Simulation summary

Q: What does vdW-DF2 give for monoclinic Br$_{4}$InNaRb$_{2}$ (P2/m, #10)?
A: The theoretical band gap is 2.9 eV.

Task: estimate the HSE12s result for hexagonal SiZn$_{3}$ (P6$_{3}$/mmc, #194) (lattice parameters set to Cu$_{3}$Si values).
Answer: theoretical band gap 0.0 eV

Q: What does r2SCAN+SOC give for Ti4MoWAl6 (C2/m) (-0.8% uniaxial strain along [010])?
A: The theoretical band gap is 0.0 eV.

Q: What does DD-r2SCANH give for orthorhombic CsHO (Cmc2$_{1}$, #36)?
A: The theoretical band gap is 7.5 eV.

Q: What does OFR2 give for triclinic Ti$_{5}$W (P$\bar{1}$, #2)?
A: The theoretical band gap is 0.0 eV.

Q: What does PBEsol give for orthorhombic Ir$_{3}$Ru (Fmmm, #69)?
A: The theoretical band gap is 0.0 eV.

Task: estimate the HSE06 result for orthorhombic As$_{4}$GaIn$_{4}$N (Imm2, #44).
Answer: theoretical band gap 0.0 eV

Task: estimate the revTPSS result for orthorhombic Ag$_{2}$GeS$_{4}$Si (Fmm2, #42).
Answer: theoretical band gap 1.2 eV

Task: estimate the mBJ result for Ca2SSe (R-3m) (+1.5% uniaxial strain along [0001], other dimensions held).
Answer: theoretical band gap 3.0 eV

When CSi (8H, P63mc) at ambient pressure is measured, the band gap is 2.86 eV (indirect, exciton gap).
Q: What does HSE06 give for 8H-CSi (at 4 GPa)?
A: The theoretical band gap is 2.7 eV.

Measurements on NaSbSe2 (Fm-3m) find a band gap of 1.3 eV (298 K, approximate).
Q: What does HSE06 give for rhombohedral NaSbSe$_{2}$ (R$\bar{3}$m, #166)?
A: The theoretical band gap is 1.2 eV.

Task: estimate the r2SCAN result for monoclinic CdMg$_{2}$Se$_{4}$Zn (Cm, #8) (+3% (010) biaxial strain).
Answer: theoretical band gap 1.8 eV

Task: estimate the r2SCAN result for rhombohedral C$_{4}$Ru$_{3}$W (R3m, #160).
Answer: theoretical band gap 0.0 eV

Q: What does HSE06 give for rhombohedral CdMgSeTe (R3m, #160)?
A: The theoretical band gap is 1.8 eV.

Task: estimate the PBEsol result for monoclinic GaMnO$_{8}$P$_{2}$ (C2, #5).
Answer: theoretical band gap 1.4 eV

Q: What does r2SCAN give for cubic AlCl₆Cs₂Li (Fm-3m, no. 225)?
A: The theoretical band gap is 4.7 eV.

Task: estimate the PBEsol result for tetragonal CaLa$_{2}$Mg$_{3}$ (P4/mmm, #123) (lattice parameters set to SrMg$_{3}$La$_{2}$ values).
Answer: theoretical band gap 0.0 eV

Task: estimate the M06-SX result for Ga5AlP4As2 (P3m1) (-2% uniaxial strain along [11-20]).
Answer: theoretical band gap 1.0 eV

Task: estimate the rev-vdW-DF2 result for orthorhombic LuPt (Cmcm, #63).
Answer: theoretical band gap 0.0 eV

Q: What does HSE06 give for W2N (P63/mmc) (+1.6% biaxial strain in the (0001) plane)?
A: The theoretical band gap is 0.0 eV.

Task: estimate the HSE06 result for Ti4GaSn (P-6m2).
Answer: theoretical band gap 0.0 eV

Q: What does PBEsol give for tetragonal AlGaZr$_{4}$ (I422, #97)?
A: The theoretical band gap is 0.0 eV.

Task: estimate the r2SCAN0 result for Li2CsCl3 (Immm).
Answer: theoretical band gap 7.8 eV

Task: estimate the DD-RSH-CAM+SOC result for cubic Ba$_{2}$HfO$_{6}$Zr (Fm$\bar{3}$m, #225).
Answer: theoretical band gap 6.1 eV